Computed values

- CS₂Si₂ in I-4m2: DFT-HSE06 calculated band gap 1.46 eV
- AlHfSc in P6₃/mmc: DFT-r2SCAN bulk modulus 93 GPa
- aluminum orthovanadate in P2/c: DFT-r2SCAN volume 9.1 Å³/atom
- BaO₄₈Pb₁₄SnTi₁₆ in Pmm2: r2SCAN, at 0 K, by one route spontaneous polarisation 116.4 μC/cm²
- tetradymite-type Bi2Te2Se in R-3m: rev-vdW-DF2 volume 32.9 Å³/atom
- Bi₃LaNa₆ in R-3m: DFT-HSE06 calculated band gap 0.70 eV
- thorium dodecaboride in Fm-3m: DFT-r2SCAN shear modulus 219 GPa, Young's modulus 502 GPa
- CNaSc₃ in Pm-3m, no spin: DFT-r2SCAN density 2.75 g/cm³, states at Fermi level 1.082 per eV per atom
- Co₃CuO₇ in P-1: DFT-r2SCAN volume 8.8 Å³/atom
- ZrTi3 in Pmmn, (101) surface: DFT-r2SCAN surface energy 2.00 J/m2
- CF₂₀In₅N₂O₄Ta₅ in P2, no spin: DFT-HSE06 volume 19.5 Å³/atom
- AlBeY in P-6m2, (0001) facet: DFT-PBEsol surface energy 1.47 J/m2
- Ge₃LiN₄ in Imm2: r2SCAN+rVV10 volume 12.8 Å³/atom
- CaAuSi3 in I4mm: DFT-r2SCAN bulk modulus 95 GPa
- Cd₂P₄SiSn in I-4: r2SCANh (remark: without LO-TO splitting) highest zone-center phonon 464 cm-1
- Cs2Ni2W3O12 in P213: r2SCAN+U (remark: the magnetic order is undecided) largest atomic moment 1.74 μB, magnetisation 0.00 T, lead of parallel spins over the best other order -1 meV per magnetic atom
- NH4Ga3F9 in P63mc: r2SCAN, from the optical spectrum plasma energy of the free electrons 2.37 eV
- HfSnTe₃ in Fddd: DFT-r2SCAN volume 34.0 Å³/atom
- CdP₂Si₇ in I-4m2: DFT-r2SCAN formation energy -0.06 eV/atom
- TcGa2Sn in P42/mnm: r2SCAN+rVV10 volume 19.4 Å³/atom
- BaLi₂Nd₂Sc₂Te₆ in R-3m: DFT-r2SCAN (remark: 4f moments left out) magnetic moment 0.00 μB/atom
- AsBO₃ in Pna2₁: DFT-r2SCAN electronic permittivity 2.66, lowest optical vibration at Γ 39 cm⁻¹, highest vibration at Γ, with the longitudinal shift 1462 cm⁻¹
- BaLaMgO₆Ta in P2₁: DFT-HSE06 calculated least direct gap 5.73 eV
- wurtzite beryllium selenide in P6₃mc: DFT-r2SCAN shear modulus 56 GPa, Young's modulus 136 GPa